First-principles data

Task: estimate the HSE06 hybrid DFT result for the (Zn_Si–Ga_Si) defect complex in c-Si (remark: shallow levels aren't counted).
Answer: upper limit of the stable charge-state range 0 e and lowest stable charge state -1 e

Task: estimate the HSE06 hybrid DFT result for C on O's site in alpha-quartz SiO2 (P3221) (remark: shallow levels aren't counted).
Answer: upper limit of the stable charge-state range 2 e and lowest stable charge state -2 e

Task: estimate the HSE06 hybrid DFT result for a vacancy of Al next to interstitial H in zinc-blende AlAs (F-43m) (remark: v_Al–H_i can rearrange into a lower defect; shallow levels aren't counted).
Answer: upper limit of the stable charge-state range 1 e and lowest stable charge state -2 e

Q: What does HSE06 hybrid DFT give for the (V_Al–Y_Al) defect complex in α-Al₂O₃ (remark: the host may rearrange around Y_Al–v_Al(+3); Y_Al–v_Al can rearrange into a lower defect; shallow levels aren't counted)?
A: The upper limit of the stable charge-state range is 3 e.

Q: What does HSE06 hybrid DFT give for C on Si's site next to interstitial F in zinc-blende SiGe (F-43m) (an ordered alloy) (remark: C_Si–F_i(+1) can rearrange into a lower defect; shallow levels aren't counted)?
A: The upper limit of the stable charge-state range is 1 e.

Q: What does HSE06 hybrid DFT give for the (V_In–Si_Ga) defect complex in CuAu-I ordered As₂GaIn (alloy in an ordered configuration) (remark: Si_Ga–v_In can rearrange into a lower defect; shallow levels aren't counted)?
A: The upper limit of the stable charge-state range is 0 e.

Task: estimate the HSE06 hybrid DFT result for the point defect Cd_Ga in wurtzite GaN (remark: shallow levels aren't counted).
Answer: upper limit of the stable charge-state range 0 e and lowest stable charge state -1 e

Q: What does HSE06 hybrid DFT give for the (Hf_Al–C_N) defect complex in 2H-AlN (remark: shallow levels aren't counted)?
A: The upper limit of the stable charge-state range is 3 e and the lowest stable charge state is -1 e.

Task: estimate the HSE06 hybrid DFT result for B on C's site next to a vacancy of C in C (Fd-3m) (remark: shallow levels aren't counted).
Answer: upper limit of the stable charge-state range 1 e

Q: What does HSE06 hybrid DFT give for Sn on Hf's site next to W on Hf's site in monoclinic HfO2 (P21/c) (remark: shallow levels aren't counted)?
A: The upper limit of the stable charge-state range is 2 e and the lowest stable charge state is -3 e.

Task: estimate the HSE06 hybrid DFT result for a vacancy of Ge next to interstitial Li in diamond-cubic Ge (Fd-3m) (remark: the atom fills the vacancy; shallow levels aren't counted).
Answer: upper limit of the stable charge-state range 0 e and lowest stable charge state -3 e

Q: What does HSE06 hybrid DFT give for Al on Ge's site next to Si on Ge's site in α-quartz GeO2 (P3121) (remark: shallow levels aren't counted)?
A: The upper limit of the stable charge-state range is 1 e and the lowest stable charge state is -1 e.

Task: estimate the HSE06 hybrid DFT result for the (Hᵢ–Mg_Hf) defect complex in monoclinic HfO₄Zr (Pc, monoclinic) (alloy in an ordered configuration) (remark: the host may rearrange around Mg_Hf–H_i(+2); a lower state of Mg_Hf–H_i(+2) may be missing; shallow levels aren't counted).
Answer: upper limit of the stable charge-state range 2 e

Q: What does HSE06 hybrid DFT give for the (V_W–P_Se) defect complex in 2H-Se₂W (remark: P_Se–v_W(+1) can rearrange into a lower defect; P_Se–v_W can rearrange into a lower defect; shallow levels aren't counted)?
A: The upper limit of the stable charge-state range is 1 e.

Q: What does HSE06 hybrid DFT give for P on Si's site next to Y on Hf's site in HfSiO4 (I41/amd) (remark: shallow levels aren't counted)?
A: The upper limit of the stable charge-state range is 1 e.

Task: estimate the HSE06 hybrid DFT result for a vacancy of Zn next to a vacancy of Zn in zinc-blende ZnSe (F-43m) (remark: v_Zn–v_Zn(0) can rearrange into a lower defect; the host may rearrange around v_Zn–v_Zn(0); v_Zn–v_Zn can rearrange into a lower defect; shallow levels aren't counted).
Answer: upper limit of the stable charge-state range 0 e